Calculated properties

LaAlSe2 (Cm) by DFT (PBEsol) -> mean Al-site bond distance (CN = 3) 2.556 Å
Y2Co2CAl2 (C2/m) by DFT (PBEsol) -> mean Al-site bond distance (CN = 3) 2.347 Å